Within GGA-PBEsol, a (010) slab of orthorhombic Mo5 Ti1 V6 (space group Cmmm) (19.4 Å thick layer) is found to have a density of states N(E) averaged over approximately EF ± 0.2 eV of 1.079 states/eV per atom.

Ir4Ru5 (space group I4/mmm) was studied in HSE, where its density of states N(E) averaged over approximately EF ± 0.4 eV equals 0.714 states/eV per atom.

monoclinic Hf1 Se3 (space group P2_1/m) was studied in HSE, where its theoretical maximum gap around the Fermi energy equals 0.979 eV and its theoretical E_gap (HOMO-LUMO) equals 0.979 eV. Measurements on Hf1 Se3 (P21/m) find an optical gap of 1.02 eV (ZrSe3 type, diffuse reflectance spectroscopy).

Within revTPSS, a (11-20) slab of trigonal Be1 Cd1 Hg1 S3 (space group P3m1) (7.8 Å thick layer) is found to have an electron affinity χ of 4.08 eV.

Within HSE, orthorhombic Mg1 O2 Sn1 (space group Ama2) is found to have a mean atomic volume of 17.4 Å3/atom.

Within GGA-PBEsol, neutral Vac_In in cubic Ba2 In1 O6 Os1 (space group Fm-3m) (supercell of 40 atoms) (remark: not the ground state; doubtful) is found to have a total spin moment ms of the cell of 3 Bohr magnetons and a maximum local spin moment of 1.268 Bohr magnetons.

Within HSE12, a (010) slab of orthorhombic Ag3 Al2 Au8 (space group Cmmm) (14.9 Å thick layer) (remark: doubtful: it includes the strain energy of another functional's geometry) is found to have an E_surf of 1.07 J/m^2.

Ni_Au (site 1 of 3) in orthorhombic Au5 Cu3 (space group Cmmm) (substitution level 1/20) was studied in r²SCAN, where its substitution energy equals 0.21 eV.